{"compound": "NaLiGa2Te4(100) slab", "space_group": "I-4, tetragonal", "system": "t_film = 6.8 Å", "method": "r2SCAN", "IP [eV]": 5.31}
{"compound": "Mo3WS8", "system": "sheet", "method": "PBEsol", "IP [eV]": 5.88}
{"compound": "chalcostibite CuSbS2(100) slab", "space_group": "Pnma, orthorhombic", "system": "t_film = 6.0 Å", "method": "PBE", "IP [eV]": 5.02, "experiment": "CuSbS2 (Pnma): ionisation energy 4.98 eV (surface cleaned in vacuo, no thermal treatment, Sb- and S-rich surface, XPS)"}
{"compound": "SnBiSbTe4", "system": "sheet", "method": "PBEsol", "IP [eV]": 4.95}